Simulation summary

Q: What does AM05 give for NiCo2SiGe in P-6m2 (at 12 GPa)?
A: The D(E) averaged from about 0.2 eV below to about 0.2 eV above EF is 0.834 states/eV per atom.

When CaSc2O4 (Pnma) is measured, the density is 3.89 g/cm³.
Q: What does DFT (r2SCAN) give for CaSc2O4 in Fd-3m?
A: The a is 9.068 Å, the calculated density is 3.457 g cm⁻³, the mean nearest-neighbor separation is 2.142 Å and the average distance d_avg from Ca to the 4 nearest atoms is 2.218 Å.